Q: What does r2SCAN+rVV10 give for defective rutile TiO2 with 4 Ti substituted by Sb and 1 additional Ti atom removed in a cell of 12 formula units (lowest arrangement found, stress-free, space group Pmm2, the ideal rutile cell's axes a ≤ b) (remark: not checked against measurements; the rutile cell can't hold a distortion that may lower it; the cell is polar, so this may be a frozen ferroelectric's response; undoped rutile TiO2 comes out much too soft; includes local shifts around the defects)?
A: The ionic contribution to the polarization based on formal charges is 6.3 μC/cm2.

Task: estimate the DFT (PBEsol) result for perovskite-type BaTiO3 in which yttrium replaces 1 of the barium atoms and aluminum replaces 1 of the titanium atoms in 8 formula units (one quasi-random cell, stress-free, space group Cm, pseudocubic axes a ≤ b ≤ c) (remark: not checked against measurements; the cell is polar, so this may be a frozen ferroelectric's response; includes local shifts around the defects).
Answer: ionic contribution to the polarization based on formal charges 22.3 μC/cm2

Q: What does DFT-LDA give for a rutile TiO2 supercell (8 formula units) with 2 Al and 1 Mo substituting for Ti atoms (lowest arrangement found, stress-free, space group Imm2, the ideal rutile cell's axes a ≤ b) (remark: not checked against measurements; functionals give different space groups; the cell is polar, so this may be a frozen ferroelectric's response; undoped rutile TiO2 comes out much too soft; includes local shifts around the defects)?
A: The ionic contribution to the polarization based on formal charges is 7.7 μC/cm2.

Task: estimate the DFT (PBEsol) result for the 8-formula-unit perovskite BaTiO3 cell containing 1 Ca in place of Ti and 1 vacant O site (lowest arrangement found, stress-free, space group P1, pseudocubic axes a ≤ b ≤ c) (remark: not checked against measurements; functionals give different space groups; the cell is polar, so this may be a frozen ferroelectric's response; includes local shifts around the defects).
Answer: ionic contribution to the polarization based on formal charges 21.6 μC/cm2

Task: estimate the DFT-LDA result for a (001)-oriented SrTiO3/CaTiO3 perovskite superlattice (1 and 3 cation planes in turn, stress-free, space group Pmc21, pseudocubic axes a ≤ b) (remark: not checked against measurements; the cell is polar, so this may be a frozen ferroelectric's response; omits the quantum motion that keeps real SrTiO3 non-polar).
Answer: ionic contribution to the polarization based on formal charges 2.9 μC/cm2

Task: estimate the DFT (PBEsol) result for perovskite BaTiO3 with 1 Na for Ba and 1 Nb for Ti in 8 formula units (one quasi-random cell, stress-free, space group R3m, pseudocubic axes a ≤ b ≤ c) (remark: not checked against measurements; the cell is polar, so this may be a frozen ferroelectric's response; includes local shifts around the defects).
Answer: ionic contribution to the polarization based on formal charges 21.1 μC/cm2

Task: estimate the DFT (PBEsol) result for perovskite BaZrO3 with 1 Ca for Zr and 1 O vacancy in 8 formula units (lowest arrangement found, stress-free, space group Pm, pseudocubic axes a ≤ b ≤ c) (remark: not checked against measurements; the cell is polar, so this may be a frozen ferroelectric's response; includes local shifts around the defects).
Answer: ionic contribution to the polarization based on formal charges 1.9 μC/cm2

Task: estimate the r2SCAN+rVV10 result for perovskite BaTiO3 with 2 Nd for Ba and 2 Al for Ti in 8 formula units (one quasi-random cell, stress-free, space group Cm, pseudocubic axes a ≤ b ≤ c) (remark: not checked against measurements; the cell is polar, so this may be a frozen ferroelectric's response; includes local shifts around the defects).
Answer: ionic contribution to the polarization based on formal charges 11.0 μC/cm2

Q: What does r2SCAN+rVV10 give for perovskite CaTiO3 with 2 Er for Ti and 1 O vacancy in 8 formula units (lowest arrangement found, stress-free, space group P1, pseudocubic axes a ≤ b ≤ c) (remark: not checked against measurements; the cell is polar, so this may be a frozen ferroelectric's response; includes local shifts around the defects)?
A: The ionic contribution to the polarization based on formal charges is 19.6 μC/cm2.

Task: estimate the DFT (PBEsol) result for H-doped perovskite SrZrO3 (2 interstitial H, 1 Sr-site vacancy in 8 formula units) (lowest arrangement found, stress-free, space group Pm, pseudocubic axes a ≤ b ≤ c) (remark: not checked against measurements; the cell is polar, so this may be a frozen ferroelectric's response; includes local shifts around the defects).
Answer: ionic contribution to the polarization based on formal charges 7.7 μC/cm2

Task: estimate the r2SCAN+rVV10 result for a rutile TiO2 supercell (16 formula units) with 1 Ga and 1 Sb substituting for Ti atoms (lowest arrangement found, stress-free, space group Fmm2, the ideal rutile cell's axes a ≤ b) (remark: not checked against measurements; the cell is polar, so this may be a frozen ferroelectric's response; undoped rutile TiO2 comes out much too soft; includes local shifts around the defects).
Answer: ionic contribution to the polarization based on formal charges 1.4 μC/cm2

Q: What does DFT (PBEsol) give for perovskite BaTiO3 with 1 Zn for Ba in 8 formula units (stress-free, space group P4mm, pseudocubic axes a ≤ b ≤ c) (remark: not checked against measurements; the cell is polar, so this may be a frozen ferroelectric's response; includes local shifts around the defects)?
A: The ionic contribution to the polarization based on formal charges is 38.7 μC/cm2.

Task: estimate the DFT (PBEsol) result for rutile TiO2 with 1 Lu for Ti and 1 interstitial H in 16 formula units (lowest arrangement found, stress-free, space group P1, the ideal rutile cell's axes a ≤ b) (remark: not checked against measurements; the rutile cell can't hold a distortion that may lower it; the cell is polar, so this may be a frozen ferroelectric's response; undoped rutile TiO2 comes out much too soft; includes local shifts around the defects).
Answer: ionic contribution to the polarization based on formal charges 8.8 μC/cm2

Task: estimate the r2SCAN+rVV10 result for perovskite-type BaTiO3 in which neodymium replaces 3 of the barium atoms and aluminum replaces 3 of the titanium atoms in 8 formula units (one quasi-random cell, stress-free, space group P1, pseudocubic axes a ≤ b ≤ c) (remark: not checked against measurements; the cell is polar, so this may be a frozen ferroelectric's response; includes local shifts around the defects).
Answer: ionic contribution to the polarization based on formal charges 7.6 μC/cm2

Task: estimate the DFT-LDA result for perovskite-type CaTiO3 in which 1 Ca are replaced by La and 1 Ca by K, per 8 formula units (lowest arrangement found, stress-free, space group R3, pseudocubic axes a ≤ b ≤ c) (remark: not checked against measurements; the perovskite cell's tilts and polarity may come from its cation order; the cell is polar, so this may be a frozen ferroelectric's response; includes local shifts around the defects).
Answer: ionic contribution to the polarization based on formal charges 25.3 μC/cm2